First-principles data

We ran r²SCAN+U on Mg2CrV3O8 (space group R-3) (remark: without LO-TO splitting) and found that its highest-frequency Γ mode without LO–TO splitting is 678 1/cm.
We ran r2SCAN on SrBi4Si3O13 (space group P63) (remark: without LO-TO splitting) and found that its highest-frequency Γ mode without LO–TO splitting is 1014 1/cm.